Calculated properties

According to PBEsol ΔSCF on r²SCAN+rVV10 geometries, a Cr atom (in C5CrO5; bonded to 5 C, and to O of the surface) of the adsorbed product of the step Cr(CO)6 → Cr(CO)5* + CO on α-cristobalite SiO2(101) surface with 4.9 single silanol groups per nm² (adsorbed at a surface density of 0.61 × 10¹⁴ per cm²) (remark: not checked against measurements; the product may have lower forms; less sure for a transition metal in a compound) has a chromium 2p3/2 core-electron binding energy shift (ΔCEBE) from Cr bonded to 6 C in gaseous Cr(CO)6 of -1.15 eV.